Simulation summary

Calculations on MgY4GeSi2 (I4/mcm) with DFT (r2SCAN) yield a mean atomic volume of 23 Å3/atom. With DFT (r2SCAN), we obtain for Pd20Y3Si6 (Fm-3m) a weighted surface energy of the Wulff shape of 1.56 J/m², an equilibrium morphology flatness of 1, an equilibrium crystal shape (ECS) elongation of 1, a sphericity of the equilibrium crystal shape of 0.96 and an energy of formation of a 5 nm nanocrystal of -0.642 eV per atom.